Calculated properties

MoHfN₂(112̄0) (P6̄m2), 7.2 Å thick film by GGA-PBEsol => surface energy σ 1.36 J m⁻²
TiCrC2 (R-3m), (10-10) surface, 4.3 Å film by PET-OMat-S (machine-learned potential) => surface energy σ 2.99 J m⁻²
InAgGe₂O₆(112̄0) (R3̄), 5.2 Å thick film by MACE-MPA-0 (machine-learned potential) => surface energy σ 0.38 J m⁻²
NiAgIn3 (P3m1), (11-20) surface, 4.6 Å film by LDA (remark: doubtful: it includes the strain energy of another functional's geometry) => surface energy σ 0.91 J m⁻²
SnNi₂Sc₂(100) (P4/mbm), 3.5 Å thick film by PET-MAD-S 1.6 (machine-learned potential) => surface energy σ 1.65 J m⁻²
Zr₃HfN₄(112̄0) (P6̄m2), 4.7 Å thick film by GGA-PBEsol => surface energy σ 2.79 J m⁻²
rock salt yttrium mononitride(110) (Fm3̄m), 5.2 Å thick film by GGA-PBEsol (remark: doubtful: it includes the strain energy of another functional's geometry) => surface energy σ 2.69 J m⁻²
Pd4Ni2Si3 (Amm2), (010) surface, 21.2 Å film by GGA-PBEsol => surface energy σ 2.14 J m⁻²
VTa(100) (Cmmm), 8.0 Å thick film by GGA-PBE => surface energy σ 2.37 J m⁻²
Mg₂SSe(112̄0) (P3m1), 6.2 Å thick film by GGA-PBEsol (remark: doubtful: it includes the strain energy of another functional's geometry) => surface energy σ 0.62 J m⁻²
B1 potassium fluoride(001), 15.9 Å thick film by GGA-PBEsol => surface energy σ 0.19 J m⁻²
In2Si2O7 (C2/m), (110) surface, 10.4 Å film by MACE-MPA-0+D3(BJ) (machine-learned potential) => surface energy σ 1.03 J m⁻²